Computed values

r²SCAN gives MnZnKF6 (Fddd) a current spin polarization along the optimal direction of 0.0 %, a largest altermagnetic splitting between spin-up and spin-down bands of 0.00 eV, a mean altermagnetic band splitting of 0.000 eV and an energy by which the lowest altermagnetic ordering is favored over its best non-AM competitor of -63.7 meV per magnetic atom.
r²SCAN predicts that CoCaH3 (Pm-3m) has a current spin polarization along the optimal direction of 0.0 %, a largest altermagnetic splitting between spin-up and spin-down bands of 0.00 eV and a mean altermagnetic band splitting of 0.000 eV.
r2SCAN+U predicts that NiMn2O6 (P42/mnm) has a current spin polarization along the optimal direction of 0.0 %, a largest altermagnetic splitting between spin-up and spin-down bands of 0.00 eV, a mean altermagnetic band splitting of 0.000 eV and an energy by which the lowest altermagnetic ordering is favored over its best non-AM competitor of -5.8 meV per magnetic atom.
r²SCAN predicts that RuGaO4 (P2_1/c) has a current spin polarization along the optimal direction of 0.0 %, a largest altermagnetic splitting between spin-up and spin-down bands of 0.00 eV, a mean altermagnetic band splitting of 0.000 eV and an energy by which the lowest altermagnetic ordering is favored over its best non-AM competitor of -3.1 meV per magnetic atom.